pristine W(110), Mg atom (bonded to 2 C, and to 4 W of the surface) of intact adsorbed MgCp2, surface coverage 0.88 nm⁻² by r2SCAN+rVV10 (remark: partly dissociated, with a bond stretched by over 18%) -> bond length Mg-C 2.25 Å, shortest bond length Mg-W (to the surface) 2.79 Å, longest bond length Mg-W (to the surface) 3.00 Å, height above the adsorbate-free surface's top heavy atom 2.2 Å